{"formula": "potassium thallium bromide KTlBr₄", "sg": "#88", "case": "(001) facet", "xc": "r²SCAN+rVV10", "specific surface energy [J/m^2]": 0.17}
{"formula": "FeNi₂Bi intermetallic", "sg": "#2", "xc": "r²SCAN+rVV10", "enthalpy of formation [eV atom⁻¹]": -0.04}
{"formula": "magnesium neptunium ruthenium oxide MgNpRuO₆", "sg": "#35", "xc": "DFT-r2SCAN", "remark": "the magnetic order is undecided", "maximum local magnetic moment [μ_B]": 1.10, "Js [T]": 0.00, "abs((N_↑ − N_↓)/(N_↑ + N_↓)) at EF [%]": 0.00}
{"formula": "Zr₂P₃NO₁₃", "sg": "#9", "xc": "DFT-r2SCAN", "cell volume per atom [A^3/atom]": 14.0}
{"formula": "MgScSbO₅", "sg": "#9", "xc": "r²SCAN+rVV10", "theoretical Eg^dir [eV]": 4.19}
{"formula": "Li₂SiTeO₆", "sg": "#146", "xc": "AFQMC on cohesion (with the RPA's size correction)", "atomisation energy per atom calculated with AFQMC [eV atom⁻¹]": 4.77, "ratio of the correlation contribution to the total cohesive energy [%]": 43}
{"formula": "Zr5BN4", "sg": "I4/m", "xc": "DFT-r2SCAN", "cell volume per atom [A^3/atom]": 12.5}
{"formula": "platinum copper antimonide Pt₄CuSb₃", "sg": "#5", "xc": "r²SCAN+rVV10", "magnetic moment per atom [μB per atom]": 0.00}
{"formula": "lanthanum titanium vanadium oxide La₂TiVO₆", "sg": "#12", "case": "(111̄) facet", "xc": "DFT-r2SCAN", "remark": "perhaps lowered by a distortion", "specific surface energy [J/m^2]": 1.38}
{"formula": "BaSrHfTiO6", "sg": "F-43m", "xc": "HSEsol", "cell volume per atom [A^3/atom]": 12.9}
{"formula": "yttrium gold fluoride YAuF₆", "sg": "#130", "xc": "DFT-r2SCAN", "theoretical band gap [eV]": 2.69}
{"formula": "tantalum bismuth phosphide Ta₇BiP", "sg": "#38", "xc": "r²SCAN+rVV10", "enthalpy of formation [eV atom⁻¹]": 0.01}
{"formula": "indium boride In₂B", "sg": "#11", "xc": "DFT-r2SCAN", "cell volume per atom [A^3/atom]": 20.5}
{"formula": "manganese iron fluoride MnFeF₅", "sg": "#14", "case": "(011) facet", "xc": "r²SCAN+U", "specific surface energy [J/m^2]": 0.55}
{"formula": "LiSn2As2", "sg": "R-3m", "xc": "rev-vdW-DF2", "density [g/cc]": 5.54, "energy relative to competing phases [meV atom⁻¹]": 0, "Fermi-level density of states [per eV per atom]": 0.32}
{"formula": "ZnNiFeScO₅", "sg": "#156", "xc": "r²SCAN+U", "modulus of rigidity (G) [GPa]": 54, "Young modulus [GPa]": 146}
{"formula": "cadmium titanium nitride CdTiN₂", "sg": "#33", "xc": "DFT-r2SCAN", "modulus of rigidity (G) [GPa]": 47, "Young modulus [GPa]": 128}
{"formula": "RaAg₂Au₃ intermetallic", "sg": "#65", "case": "no spin", "xc": "DFT-r2SCAN", "density [g/cc]": 12.41, "cohesive energy per atom [eV atom⁻¹]": 3.28, "Fermi-level density of states [per eV per atom]": 0.379}
{"formula": "Fe₃Ir₄Ga intermetallic", "sg": "#131", "xc": "DFT-r2SCAN", "K0 [GPa]": 255}
{"formula": "CdGaAsO", "sg": "#148", "xc": "r²SCAN+rVV10", "magnetic moment per atom [μB per atom]": 0.00}
{"formula": "Fe₂MoAl intermetallic", "sg": "#225", "case": "(110) facet", "xc": "DFT-r2SCAN", "specific surface energy [J/m^2]": 2.27}
{"formula": "CsCl-type SrTe", "sg": "Pm-3m", "case": "(111) surface", "xc": "r²SCAN+rVV10", "specific surface energy [J/m^2]": 0.50}
{"formula": "lutetium oxide Lu₂O₃", "sg": "#12", "xc": "DFT-r2SCAN", "magnetic moment per atom [μB per atom]": 0.00}
{"formula": "TaMoO5", "sg": "C2/c", "xc": "r²SCAN+U", "K0 [GPa]": 206}
{"formula": "V(AsO₄)F", "sg": "#15", "xc": "r²SCAN+U+rVV10", "density [g/cc]": 4.10, "energy relative to competing phases [meV atom⁻¹]": 9}
{"formula": "barium copper oxide Ba₃Cu₂O₅", "sg": "#63", "xc": "DFT-r2SCAN", "density [g/cc]": 6.10, "energy relative to competing phases [meV atom⁻¹]": 7, "cohesive energy per atom [eV atom⁻¹]": 4.86}
{"formula": "ThNi₂Pt₃ intermetallic", "sg": "#191", "xc": "DFT-r2SCAN", "cell volume per atom [A^3/atom]": 16.5}
{"formula": "zinc chromium nitride Zn₃CrN₄", "sg": "#121", "xc": "DFT-HSE06", "theoretical band gap [eV]": 1.66}
{"formula": "YCrRu intermetallic", "sg": "#74", "case": "(101) facet", "xc": "DFT-r2SCAN", "specific surface energy [J/m^2]": 1.72}
{"formula": "cobalt silicide CoSi", "sg": "#14", "experiment": "CoSi (P213): density = 6.56 g/cm³ (300 K)", "xc": "DFT-r2SCAN", "density [g/cc]": 6.85, "energy relative to competing phases [meV atom⁻¹]": 29, "cohesive energy per atom [eV atom⁻¹]": 5.15, "Fermi-level density of states [per eV per atom]": 0.10}
{"formula": "protactinium zinc silicide Pa₂ZnSi₂", "sg": "#127", "case": "(100) facet", "xc": "DFT-r2SCAN", "specific surface energy [J/m^2]": 1.47}
{"formula": "BaPd₂Al₂ intermetallic", "sg": "#139", "xc": "DFT-r2SCAN", "magnetic moment per atom [μB per atom]": 0.00}